First-principles data

## BeZn$_4$SeTe$_4$ (Imm2, no. 44), biaxially strained by +1.5% in the (001) plane, cell otherwise fixed
r2SCAN results
theoretical band gap: 1.82 eV

## alpha-CaF$_2$, [111] axis strained uniaxially by -2.25%
GW (G₀W₀@r2SCAN) results
theoretical band gap: 10.87 eV
experiment: unstrained CaF2 (Fm-3m): band gap 11.92 eV

## Zn$_2$CdAl$_2$ (I4/mmm, no. 139)
LDA results
theoretical band gap: 0.00 eV

## CaMgSe$_2$ (R-3m, no. 166), lattice parameters set to CaMgS$_2$ values
LDA results
theoretical band gap: 1.69 eV

## Na$_3$In$_2$GaO$_6$ (P-31m, no. 162), [0001] axis strained uniaxially by +2%
HSE06 results
theoretical band gap: 3.67 eV

## BSF (R3m)
HSE06+D3(BJ) results
theoretical band gap: 5.02 eV

## CaS3 (Aea2), -2.25% biaxial strain in the (001) plane, other dimensions held
HSE06 results
theoretical band gap: 1.89 eV

## Cd$_4$S$_3$Te (Cm, no. 8), -1.5% strain along [100], no Poisson relaxation
HSEsol+SOC results
theoretical band gap: 1.19 eV

## BaYCuSe$_3$ (Cmcm, no. 63)
SG4 results
theoretical band gap: 0.79 eV

## W2Ru (P4/mmm)
HSE06 results
theoretical band gap: 0.00 eV

## Pt4CuAl3 (P4/mmm), on the lattice of Ni4CuAl3
HSE12s results
theoretical band gap: 0.00 eV

## Ba$_2$Ta$_2$O$_7$ (Imma, no. 74), [001], [010] shear strain component = +3.6%
GW (G₀W₀@HSE06) results
theoretical band gap: 4.93 eV